PBEsol predicts that interstitial B at the metastable form of the coincidence interface of Al-terminated θ-CuAl2(001) with N-terminated WC-type TaN(0001) (one solute atom per 1.08 nm², matched at 3:15 surface cells, rotated by 15°, TaN strained by 0.1% and -3.7%) (remark: not checked against measurements; an idealized interface, with no sites tried inside the TaN; the clean interface may be only metastable; a lower structure may exist) has an E_seg,min (bulk interstitial reference in CuAl2, negative = bound) of -0.51 eV.
r2SCAN+rVV10 gives interstitial H at the coincidence interface of Al-terminated θ-CuAl2(001) with two sheets of graphene (most stable interstitial site, one solute atom per 1.08 nm², matched at 3:20 surface cells, rotated by 15°, graphene strained by 3.5% and -0.4%) (remark: not checked against measurements; an idealized interface, with no sites tried inside the graphene) an E_seg relative to a bulk CuAl2 interstitial site (negative = bound) of -0.54 eV.
r2SCAN gives interstitial O at the Σ5 (310)[001] symmetric tilt grain boundary in θ-CuAl2 (A = 0.91 nm² per solute) (remark: not checked against measurements) an E_seg,min (bulk interstitial reference in CuAl2, negative = bound) of -0.18 eV.